Crystal, Symmetry, Case, Theory, Remark, Energy ΔE above the bulk crystalline phase (T = 0 K) [eV per atom], Effective surface energy γ_eff at 0 K (excess energy per nominal area) [J m-2]
CoAl, Pm-3m, "free-standing 3.99 nm thick (110) film, 20 atomic layers", r²SCAN on rescaled PBEsol geometries, not checked against measurements, 0.085, 2.43
ZrN, Fm-3m, "free-standing 0.63 nm diameter [100] nanowire, 12 atoms per repeat, as Zr6N6", PBEsol on rescaled r²SCAN geometries, not checked against measurements, 0.974, 2.08
RhSi, Pnma, "free-standing 0.47 nm diameter [010] nanowire, 4 atoms per repeat, as Rh2Si2", RPBE on rescaled r²SCAN geometries, not checked against measurements, 1.225, 1.67
Nb, Im-3m, "free-standing (100) nanofilm (thickness 0.5 nm), 3 monolayers", r²SCAN, not checked against measurements, 1.066, 2.33
Ag, Fm-3m, "free-standing (110) nanofilm (thickness 1.74 nm), 12 monolayers", r²SCAN, not checked against measurements, 0.132, 1.06
Cu, Fm-3m, "free-standing (110) nanofilm (thickness 1.14 nm), 9 monolayers", r²SCAN, not checked against measurements, 0.224, 1.79